Simulation summary

With PET-OMat-S (machine-learned potential), we obtain for CuPt-ordered InGaAs2 in R3m a transverse speed of sound in a polycrystal of 2.333 km/s and an elastic Debye temperature of 258.3 K.